Compound, Symmetry, Functional, Direct optical absorption onset E_onset at 1 μm⁻¹ [eV], Calculated absorption onset relative to the band gap [eV], Direct optical absorption onset E_onset at 10 μm⁻¹ [eV], "Linear absorption coefficient (direct transitions, 589 nm) [per μm]", Maximum theoretical PV efficiency for a 0.5-micrometer-thick absorber (direct absorption only) [%]
Pb2(CO3)Cl2, P4/mbm, r²SCAN shifted to the HSE06 gap, 4.70, 0.37, 4.98, 0.00, 0.0
C17H14NOP, P-1, r²SCAN+rVV10 shifted to the HSE06 gap, 3.74, 0.11, 3.79, 0.00, 0.4
C18H13BrSe, P-1, r²SCAN+rVV10 shifted to the HSE06 gap, 3.29, 0.01, 3.29, 0.00, 2.3
MgCd2S3, Imm2, r²SCAN shifted to the HSE06 gap, 2.84, 0.06, 3.89, 0.00, 6.6
Cs2SrCeO4, P2/m, r²SCAN shifted to the HSE06 gap, 4.20, 0.27, 4.55, 0.00, 0.0
CsYMgSe3, P21/m, r²SCAN+rVV10 shifted to the HSE06 gap, 3.66, 0.46, 3.91, 0.00, 0.6
RbGeIO6, P312, r²SCAN shifted to the HSE06 gap, 5.20, 0.58, 5.47, 0.00, 0.0
Tutton salt K2Ni(SO4)2·6H2O, -, r²SCAN+U shifted to the HSE06 gap, 6.73, 0.43, 8.92, 0.00, 0.0